The initial uptake of bis(ethylcyclopentadienyl)ruthenium after the inhibitor ethanol (100 Pa; a layer with a one-molecule gap in each cell wherever it stays) on pristine Mo(110) against a methylated amorphous SiO2 model of SiOCH bearing 2.8 Si-CH3 and 1.4 OH groups per nm² (precursor at 10 Pa) was studied in transition-state theory on optB88-vdW//r2SCAN+rVV10 (no better than guessing on published processes) (remark: r2SCAN+rVV10 missed its lab check on sticking probabilities; first steps on ideal surfaces, not a film's selectivity; one patch of a glass that a learned potential made; the limits are for a further step that takes 1 s or no time; the slab may have a lower form; this approach missed its lab check on selectivity; uptake on Mo(110) is rough; uptake on SiOCH is rough), where its lower limit of log10 r_uptake(Mo(110)) − log10 r_uptake(SiOCH) at 150 °C equals 6.3 and its upper bound for the uptake rate on Mo(110) relative to that on SiOCH, as log10, at 150 °C equals 10.0.

Within LC-ωPBE-D3(BJ)/SMD//B3LYP-D4, the aqueous cleavage of the Si-O bond of C8H24O4Si4 (SMILES C[Si]1(C)O[Si](C)(C)O[Si:1](C)(C)[O:2][Si](C)(C)O1, between its mapped atoms) by OH⁻ (3 further explicit waters, etchant at 1 mol/L, associative path) (remark: this method missed its lab check; the change with temperature is unreliable) is found to have a log10(k_Eyring/s⁻¹) per bond at 80 °C with 1 mol/L etchant of -3.0.

Within rev-vdW-DF2, Ir(acac)3 adsorbed on Ir(111) precovered with 1.2 acac per nm² (1.61 nm² cell, acac: acetylacetonate) is found to have a net adsorbate charge (Bader partitioning of the electron density) of -0.52 e, an adsorption-induced work function shift Δφ of -1.01 eV and a highest harmonic wavenumber of the adsorbate of 3174 cm^-1.

the reaction SiH2F2* → SiH2F* + F* on Mo(110) was studied in rev-vdW-DF2 (remark: this method missed its lab check; it probably has a faster way to split), where its activation energy from the adsorbed reactant equals 0.49 eV and its apparent activation energy relative to the gas-phase reactant equals -1.60 eV.

the reaction Nb(N(CH3)2)5(g) + 2/3 Si3H8(g) → NbSi2(s) + 5 CH3NCH2(g) + 31/6 H2(g) was studied in CCSD(T) with measured sublimation enthalpies and rev-vdW-DF2's formation energy of the solid, where its ΔH_298K for the reaction equals 3.08 eV.

Within r2SCAN+rVV10, co-substituted Mg_Ga–O_N pair at the 180° (10-10) DW in wurtzite-phase GaN (the zigzag inversion boundary IDB*, charge 0, defect at (0.333, 0.667, 0) and (-0.333, 0.333, 0) of the non-polar parent's cell, one defect per 99 Å² of wall) is found to have a smallest Mg bond length, most stable domain-wall configuration of 1.99 Å, a QTAIM (Bader) net charge of Mg at its lowest-energy position at the domain wall of 1.70 e, a smallest O bond length, most stable domain-wall configuration of 1.94 Å, a QTAIM (Bader) net charge of O at its lowest-energy position at the domain wall of -1.43 e, a shortest bond length of Mg in the energetically favoured domain of 2.01 Å and a net Bader charge of Mg in the lower-energy domain of 1.70 e.

Within r2SCAN meta-GGA, K on the Al site (KAl) in w-AlN (charge -2) is found to have a K–N interatomic distance (3 closest N neighbours) of 2.35 Å, a K–N bond-stretching force constant (3 nearest N neighbours) of 6.8 eV/Å², a 4th shortest K–N interatomic distance of 2.41 Å and a bond-stretching force constant k between K and its 4th closest N atom of 5.6 eV/Å².

Within r2SCAN + dilute-defect thermodynamics, PdAl (#198) (0.2 at.% excess Pd) (remark: this method missed its lab check on diffusion in compounds) is found to have an Ea = E_f + Em for diffusion by the Pd interstitial mechanism at 300 °C, effective value of 3.32 eV.